Within rev-vdW-DF2, RhCl(CO)2 adsorbed on the Rh(211) surface precovered with 7.5 × 10^14 NH/cm² (in-plane cell area 1.07 nm²) (remark: this method missed its lab check on clean surfaces; the layer rearranges into a higher form than its reference, and a lower one may exist; an adsorbed state may be short-lived; it may split as it lands) is found to have a change in adsorption energy from the clean surface (positive if weaker) of 1.28 eV.

Within r2SCAN+rVV10//rev-vdW-DF2, I* on Ir(111) precovered with 1.9 hfac/nm² (1.61 nm² cell, hfac: hexafluoroacetylacetonate) (remark: the same calculation in rev-vdW-DF2 missed its lab check on clean surfaces; the clean surface's cell may differ in width) is found to have a change in adsorption energy from the clean surface (positive if weaker) of 0.06 eV.